DFT results

When CH$_2$CC/C49-TiSi$_2$(021) (Si-terminated, a < c < b) is calculated with rev-vdW-DF2, the closest C(ads)–Si(surf) contact is 1.82 Å, the closest C(ads)–Ti(surf) contact is 2.32 Å, the maximum C–C bond distance in the adsorbate is 1.43 Å and the d(C–H) in the adsorbate is 1.10 Å. We ran rev-vdW-DF2 on CH$_2$N adsorbed on the Si-terminated (10-11) surface of hexagonal MoSi$_2$ and found that its closest C(ads)–Si(surf) contact is 1.95 Å, its closest N(ads)–Si(surf) contact is 1.81 Å, its closest N(ads)–Mo(surf) contact is 2.24 Å, its d(C–H) in the adsorbate is 1.10 Å and its d(C–N) in the adsorbate is 1.48 Å. When cyclo-[C(CH$_2$CH$_3$)CH$_2$CH$_2$CH$_2$CH$_2$] on Si-terminated CoSi$_2$(111) is calculated with rev-vdW-DF2, the closest C(ads)–Si(surf) contact is 1.98 Å and the maximum C–C bond distance in the adsorbate is 1.56 Å. We ran rev-vdW-DF2 on C2 on the mixed nickel/silicon-terminated NiSi (111) surface and found that its closest C(ads)–Si(surf) contact is 1.86 Å, its closest C(ads)–Ni(surf) contact is 2.06 Å and its C-C bond length of the adsorbed species is 1.42 Å.